{"compound": "α-cristobalite SiO2(101) with 4.9 single silanols per nm²", "system": "C atom (bonded to H and 3 C; one of 3 alike) of intact adsorbed Al(iBu)3, coverage 0.61 per nm²", "method": "HSE06 ΔSCF on r2SCAN+rVV10 geometries", "remark": "not checked against measurements", "core-level C 1s binding-energy shift (relative to C bonded to H and 3 C in gaseous Al(iBu)3) [eV]": -0.57}